Calculated properties

Calculations on Na₄SiO₄ [P1̄] with r2SCAN meta-GGA yield a K0 of 65 GPa.
With Meep, on r2SCAN, we obtain for Zr4InN2 [P63/mmc] a wire grid polariser extinction ratio (ER) at 365 nm of 24.3 dB and an optical transmittance of the wire grid at a wavelength of 365 nm of 65 %.
Calculations on the (211) face of Ca₂Au₆Si (calcium gold silicide) [Fm3̄m] with r2SCAN meta-GGA yield a work function of 3.85 eV.
With r2SCAN+D4, we obtain for perfluoropentacene (C₂₂F₁₄) a formation energy of -0.67 eV per atom.
With r2SCAN, for the best-conducting or the mean polarisation, we obtain for the Tb-Fe-Al compound Tb₂Fe₃Al [R3̄m] (remark: above a zero of ε1 at 0.34 eV that is too damped to count) an energy of the lowest-lying plasmon mode for the most conducting or the mean polarization of 15.40 eV.
Calculations on GdB (gadolinium boride) [Cmcm] with phonons alone in PBEsol, with the spins held in order, at 300 K yield an electron mean free path due to electron-phonon scattering at 300 K of 5.1 nm and a phonon contribution to the electrical resistivity at 300 K of 31.50 μΩ cm.
With r2SCAN meta-GGA, we obtain for AgCuCdSiTe₄ [I4̄] a formation energy of -0.23 eV per atom.
With r2SCAN+rVV10, we obtain for ScMoO4 [P-1] (no spin) a formation energy of -2.87 eV per atom.
With r2SCAN meta-GGA, we obtain for cubic pyrochlore Tb₂Ge₂O₇ (remark: 4f moments left out) a magnetic moment per atom of 0.00 Bohr magnetons per atom.
With r2SCAN meta-GGA, we obtain for Ti₄MoSe₄ (titanium molybdenum selenide) [I4/m] a hyperbolic bandwidth of 0.00 eV, a chroma √(a*² + b*²) of 8, a perceptual lightness L* of 77, an a* (redness/greenness) of -1, a b* of 8 and a minimum plasma frequency over polarization directions of 2.33 eV.
Calculations on MgHg2Se2S [Cmc21] with phonons at Γ and the response to a field (r2SCAN+rVV10) yield a static permittivity entered in the AMSET transport calculation of 14.1 and a polar phonon effective energy ħω_eff of 19 meV.
With r2SCAN meta-GGA, we obtain for La₂NiN (lanthanum nickel nitride) [Cmcm] a formation energy of -0.89 eV per atom.
Calculations on cubic perovskite CsPbF₃ with r2SCAN+rVV10 with the gap of HSE06, with independent particles yield a thin-film extinction coefficient (k) at λ = 248 nm of 0.27 and a film RI at 248 nm of 2.01.
With r2SCAN+rVV10, we obtain for Mg₃HgTe₄ (magnesium mercury telluride) [P4̄3m] a lattice thermal conductivity along the a axis at 300 K from the Boltzmann transport equation with r2SCAN of 2.26 W m⁻¹ K⁻¹, a b-axis lattice thermal conductivity at 300 K from the Boltzmann transport equation with r2SCAN of 2.26 W m⁻¹ K⁻¹, a lattice contribution to the c-axis thermal conductivity at 300 K from Boltzmann transport theory at the r2SCAN level of 2.26 W m⁻¹ K⁻¹, a cutoff MFP giving half of the total lattice thermal conductivity at 300 K by the BTE with the r2SCAN meta-GGA of 21.2 nm, an average lattice thermal conductivity κL at 300 K without isotope scattering (Boltzmann transport equation, r2SCAN) of 2.31 W m⁻¹ K⁻¹ and a four-phonon contribution to the total scattering rate of heat-carrying phonons at 300 K (BTE, r2SCAN) of 26.0 %.
With r2SCAN+U, with HSE06's ε∞, we obtain for CuMoO₄-III a highest zone-centre phonon wavenumber with the longitudinal-optical (LO) correction of 950 cm^-1 and a highest principal index of refraction of 2.40.
With r2SCAN meta-GGA, we obtain for the Zn-Al compound ZnAl₈ [I4/mmm] a magnetic moment per atom of 0.00 Bohr magnetons per atom.
With r2SCAN meta-GGA, we obtain for the (112) face of Li-Ti-Ga compound LiTiGa₆ [P4/mmm] a γ_surf of 0.60 J/m2.
Calculations on La₂Pt₈As (lanthanum platinum arsenide) [P4/mmm] with r2SCAN meta-GGA yield a K0 of 162 GPa.
Calculations on CdBeSe₂ (cadmium beryllium selenide) [I4̄2d] (temperature: 300) with derived from AMSET without the carriers' screening of phonons (r2SCAN's bands fitted to HSE06's, with spin-orbit coupling), and from the phonons' Boltzmann equation (r2SCAN+rVV10) yield a maximum n-type thermoelectric figure of merit at 600 K (κL scaled from 300 K) of 0.064.
Calculations on the Y-Ru-Ga compound Y₃Ru₂Ga₉ [Immm] with r2SCAN meta-GGA yield a maximum zone-center phonon frequency without the nonanalytic correction of 244 cm^-1, a lowest optical phonon frequency of 81 cm^-1 and a vibrational frequency of yttrium moving in phase with its own copies of 148.2 cm^-1.
With DFT (PBEsol), we obtain for CrMnSi₂ (chromium manganese silicide) [P2₁] a fully quasi-harmonic average linear thermal expansivity at 300 K using the PBEsol functional of 7.1 10⁻⁶/K and a PBEsol share of the thermal expansion from γ > 0 modes offset by γ < 0 modes at 300 K of 0.00 %.
Calculations on ScIn2 [Cmmm] with r2SCAN meta-GGA yield an elastic shear modulus of 41 GPa and a Young's modulus of elasticity of 102 GPa.
Calculations on MgGa₂Te₂S₂ [P3̄m1] with r2SCAN+rVV10 yield an elastic shear modulus of 20 GPa and a Young's modulus of elasticity of 51 GPa.
With r2SCAN+rVV10, we obtain for Hf4ZnN2 [Cmcm] a calculated density of 12.99 g/cm^3, an E_hull (compound itself excluded from the hull) of 9 meV/atom, an E_coh of 6.72 eV per atom and a Fermi-level density of states of 0.26 per eV per atom.